Calculated properties

FeV2(PO4)3 (space group P-1) / r²SCAN+U / effective density of valence states at 300 K: 2.1e+20 per cm³ / distance to the next valence band of its spin: 0.09 eV / distance to the valence top of the other spin: 0.61 eV
calcium cobalt gallium carbide Ca₂Co₂GaC (space group Immm, No. 71) / r2SCAN / plasma frequency: 2.74 eV / rms Fermi velocity: 3.24 ×10⁵ m/s / resistivity times mean free path: 25.2 ×10⁻¹⁶ Ω m² / lowest plasma frequency: 0.74 eV / highest plasma frequency: 3.67 eV / resistivity times mean free path along best axis: 16.3 ×10⁻¹⁶ Ω m²
Ce-Zn-Ga compound CeZnGa (space group P6₃/mmc, No. 194) / r2SCAN / volume: 22.1 Å³/atom
Ba-Mg-In compound BaMg₄In₈ (space group I4/mmm, No. 139) / r2SCAN / unscreened plasma energy of free electrons: 5.87 eV / least unscreened plasma energy over polarisations: 5.81 eV / lowest plasmon: 10.93 eV / plasmonic quality −ε1/ε2 at 633 nm: 0.72 / sunlight absorbed by an opaque piece: 22 % / daylight through a 10 nm film: 15 %
chromium rhodium chloride CrRhCl₆ (space group C2, No. 5) / r²SCAN+U+rVV10 / field gradient Vzz (Cr): 0.51 ×10²¹ V/m² / field gradient's asymmetry (Cr): 0.08 / quadrupole coupling size (Cr): 1.86 MHz / highest NQR line (Cr): 0.933 MHz / field gradient Vzz (Rh): -0.159 ×10²¹ V/m² / field gradient's asymmetry (Rh): 0.77
Ca-Pt-Cu compound Ca₃PtCu (space group Pmmn, No. 59) / r2SCAN / states at Fermi level with spin-orbit coupling: 0.50 per eV per atom / cohesive energy with spin-orbit coupling: 3.52 eV/atom
PaCuGeO (space group P4/nmm, No. 129) / r2SCAN / electrons per atom (filled shells, Pa 6d): 2.2 / band centre from the Fermi level (filled shells, Pa 6d): -4.79 eV / electrons per atom (filled shells, Pa 5f): 1.7 / band centre from the Fermi level (filled shells, Pa 5f): -2.16 eV / electrons per atom (filled shells, Cu 3d): 9.7 / band centre from the Fermi level (filled shells, Cu 3d): -3.48 eV
Y-Mg-Ag-Al compound Y₄MgAgAl₂ (space group R3̄m, No. 166) / r2SCAN / absorption of a small sphere in water (400 to 700 nm): 17 μm²/μm³ / absorption of a small sphere in water (700 to 1350 nm): 4.6 μm²/μm³
LiVTe₃O₁₂ (space group P2, No. 3) / r2SCAN / computed least direct gap: 2.09 eV / computed band gap with spin-orbit coupling: 2.09 eV
Ir-Pd-Cu-Sn compound IrPdCuSn (space group F4̄3m, No. 216) / r2SCAN / absorption of a small sphere in water (400 to 700 nm): 23 μm²/μm³ / absorption of a small sphere in water (700 to 1350 nm): 6.4 μm²/μm³
silver scandium hafnium selenide Ag₃Sc₃HfSe₈ (space group R3̄m, No. 166) / r2SCAN / computed least direct gap: 1.26 eV / computed band gap with spin-orbit coupling: 1.04 eV
BaRuIrAs2 (space group I-4m2) / r2SCAN / states at Fermi level with spin-orbit coupling: 0.42 per eV per atom